Simulation summary

Compound & Space group & Method & Remark & E$_{form}$ [eV atom⁻¹] \\
\hline
BN$_{2}$Sb & R3m & RPBE & doubtful: it includes the strain energy of another functional's geometry & 0.5 \\
Al$_{2}$Cu$_{3}$Rh$_{3}$ & R$\bar{3}$m & MACE-MPA-0 (machine-learned potential) & - & -0.3 \\
Cs$_{2}$F$_{3}$GaI$_{3}$Tl & R3m & PET-MAD-S 1.6 (machine-learned potential) & - & -1.6 \\
Mn2Ni2OF6 & Fd-3m & PBE+U & - & -2.4 \\